ordered Sc$_{0.25}$Ga$_{0.75}$N (Cm), magnesium on the gallium site (Mg$_\text{Ga}$), Wyckoff position 2a (0.24, 0, 0.9) by r2SCAN with HSE06 band edges => unpaired electrons (charge +2) 1, unpaired electrons (charge +1) 0.00, unpaired electrons (charge 0) 1, unpaired electrons (charge -1) 0.00
ordered PbZr$_{0.25}$Ti$_{0.75}$O$_3$ (I4mm), aluminum on the titanium site (Al$_\text{Ti}$), crystallographic site 4b, atomic coordinates (0, 0.5, 0.27) by r2SCAN with HSE06 band edges (remark: further charges may be stable) => unpaired electrons (charge 0) 1, unpaired electrons (charge -1) 0.00
Ba2Sn3O8 (C2/m), interstitial O by r2SCAN with HSE06 band edges => unpaired electrons (charge +1) 1, unpaired electrons (charge 0) 0.00, unpaired electrons (charge -2) 0.00
Li3TlTiS4 (P-43m), interstitial S by r2SCAN+rVV10 with HSE06 band edges => unpaired electrons (charge +2) 0.00, unpaired electrons (charge +1) 1, unpaired electrons (charge 0) 0.00, unpaired electrons (charge -2) 0.00